Computed values

Within rev-vdW-DF2, CH3CH2O* on cod-precovered Ru(0001) (1.3 cod/nm²) (1.59 nm² cell, cod: 1,5-cyclooctadiene) (remark: this method missed its lab check on clean surfaces) is found to have a ΔEf (vs. CH4(g), H2O(g), H2(g)) of 0.88 eV.